Crystal	System	Method	Mean basal-plane Born effective charge of N (⊥ c) [e]	Mean Z*<sub>33</sub> of N (3 ∥ c) [e]
wurtzite Al<sub>0.67</sub>Sc<sub>0.33</sub>N with 12.5% In on the cation sublattice	stress-free, Al<sub>26</sub>Sc<sub>16</sub>In<sub>6</sub>N<sub>48</sub> SQS supercell, one configuration	r²SCAN+rVV10	-2.78	-2.95
wurtzite Al0.75Sc0.25N with Zr on 12.5% of the cation sites and compensating vacancies on 4.17% of the cation sites	stress-free, one quasi-random Al28Sc12Zr6N48 cell	r²SCAN+rVV10	-2.83	-3.06
wz-Al<sub>0.75</sub>Sc<sub>0.25</sub>N with Si and compensating vacancies on 6.25% and 2.08% of the cation lattice sites, respectively	(0001) film, biaxial strain ε = -1%, one quasi-random cation arrangement in an Al<sub>32</sub>Sc<sub>12</sub>Si<sub>3</sub>N<sub>48</sub> cell	r²SCAN+rVV10	-2.70	-2.84
wurtzite Al<sub>0.67</sub>Sc<sub>0.33</sub>N with 4.17% La on the cation sublattice	stress-free, Al<sub>30</sub>Sc<sub>16</sub>La<sub>2</sub>N<sub>48</sub> SQS supercell, one configuration	r²SCAN+rVV10	-2.83	-2.97